Calculated properties

Compound  Space group  Case  Method  Remark  ΔE vs. FM start [meV per Mn atom]
monoclinic Mg2MnWO6  No. 14  without spin polarization  r²SCAN  -  2430
ZnMn2SnO6  R3  no spin  r²SCAN  -  2122
trigonal HfZr2Mn3  No. 164  without spin polarization  SCAN  doubtful: it includes the strain energy of another functional's geometry  150.8
rhombohedral Mn2Pd4InSn  No. 166  spins antiparallel between neighbouring (0001) planes  vdW-DF-cx  doubtful: it includes the strain energy of another functional's geometry  12.40
Sc2MnTeO8  Cmmm  no spin  LDA+U  doubtful: it includes the strain energy of another functional's geometry  2066
monoclinic Mg2MnIBr5  No. 8  spins antiparallel between neighbouring (001) planes  PBEsol+SOC  doubtful: it includes the strain energy of another functional's geometry  -2.58
hexagonal Hf6MnAsP  No. 174  spins antiparallel between neighbouring (0001) planes  r²SCAN  doubtful: it includes the strain energy of another functional's geometry  152.0
Rb2MnF6  P63mc  spins alternating (0001) planes  HSE  doubtful: it includes the strain energy of another functional's geometry  0.09
trigonal Na2MnF6  No. 162  without spin polarization  TM  doubtful: it includes the strain energy of another functional's geometry  2310
cubic manganese(III) fluoride (MnF3)  No. 221  spins antiparallel between neighbouring (001) planes  OFR2  doubtful: it includes the strain energy of another functional's geometry  88.54
melilite-type Sr2MnGe2OS6  -  spins antiparallel between neighbouring (100) planes  HSE  doubtful: it includes the strain energy of another functional's geometry  -5.79
monoclinic MnS6F2  No. 12  spins antiparallel between neighbouring (001) planes  BEEF-vdW  doubtful: it includes the strain energy of another functional's geometry  -12.08
cubic MnHg3Se4  No. 215  spins antiparallel between neighbouring (111) planes  HSE  doubtful: it includes the strain energy of another functional's geometry  7.25
monoclinic K2AgMnBr6  No. 12  without spin polarization  GGA-PBEsol  -  1860
rhombohedral Cd3MnTe4  No. 160  without spin polarization  LDA  doubtful: it includes the strain energy of another functional's geometry  1592
LaMn2GeSi  I4mm  no spin  RPA@PBEsol  doubtful: it includes the strain energy of another functional's geometry  267.0
TaMnSe5  P21/m  spins alternating (010) planes  HSE  doubtful: it includes the strain energy of another functional's geometry  -9.88
MnPtS2  R-3m  no spin  r²SCAN  doubtful: it includes the strain energy of another functional's geometry  942.0
trigonal PbMn2F6  No. 162  spins antiparallel between neighbouring (0001) planes  HSE  doubtful: it includes the strain energy of another functional's geometry  -1.37
InMnGaCl6  P312  spins alternating (10-11) planes  r²SCAN  doubtful: it includes the strain energy of another functional's geometry  -0.38
Mn2Ag2AsS6  C2/m  spins alternating (100) planes  HSE  doubtful: it includes the strain energy of another functional's geometry  191.6
rhombohedral MnPd2Al4  No. 166  without spin polarization  HSE  doubtful: it includes the strain energy of another functional's geometry  1540
tetragonal Mn2AlSi  No. 139  spins antiparallel between neighbouring (001) planes  r²SCAN-L  doubtful: it includes the strain energy of another functional's geometry  20.73
tetragonal Mn2Pt10AsP  No. 139  spins antiparallel between neighbouring (101) planes  rMS-RPBEl  doubtful: it includes the strain energy of another functional's geometry  66.56
hexagonal manganese monogermanide (MnGe)  No. 191  without spin polarization  RPA@PBEsol  doubtful: it includes the strain energy of another functional's geometry  236.9
cubic trimanganese silicide (Mn3Si)  No. 223  without spin polarization  LDA  doubtful: it includes the strain energy of another functional's geometry  -0.06
orthorhombic ScMn2B6  No. 71  spins antiparallel between neighbouring (110) planes  LDA  doubtful: it includes the strain energy of another functional's geometry  6.25
cubic NbMn2Ga  No. 225  spins antiparallel between neighbouring (001) planes  AM05  doubtful: it includes the strain energy of another functional's geometry  97.70
BaMnCO3F2  P63/m  spins alternating (0001) planes  HSE  doubtful: it includes the strain energy of another functional's geometry  0.19
hexagonal Mn6Ge2P  No. 189  without spin polarization  LDA  doubtful: it includes the strain energy of another functional's geometry  106.0
Hf3Zr2MnGaSb2  Amm2  no spin  MS1  doubtful: it includes the strain energy of another functional's geometry  1444
hexagonal Mn4GaC2As  No. 187  without spin polarization  RPA@PBEsol  doubtful: it includes the strain energy of another functional's geometry  161.1